Simulation summary

Pb substituting for Ga (site 1 of 8) in Ga8TeSe4S3 (P3m1) (1 in 24) was studied in PET-OMat-S+D3(BJ) (machine-learned potential), where its substitution energy equals 1.40 eV.